compound & method & result \\
\hline
one Pd atom filling a monovacancy 2.2 Å beneath the Nb(110) surface & rev-vdW-DF2 & height of the palladium atom over the uppermost atoms of the pristine surface -2.29 Å; deviation of the palladium atom from the regular lattice position 0.05 Å; closest palladium–niobium contact distance 2.82 Å; atoms-in-molecules (AIM) charge of palladium -1.16 e; largest host-lattice atomic displacement u_max 0.06 Å \\
Pd substituted for one Mo atom 2.3 Å beneath the Mo/Si-terminated tetragonal MoSi₂(110) surface & rev-vdW-DF2 & height of the palladium atom over the uppermost atoms of the pristine surface -2.32 Å; deviation of the palladium atom from the regular lattice position 0.01 Å; closest palladium–silicon contact distance 2.61 Å; closest palladium–molybdenum contact distance 3.13 Å; atoms-in-molecules (AIM) charge of palladium -0.60 e; largest host-lattice atomic displacement u_max 0.21 Å \\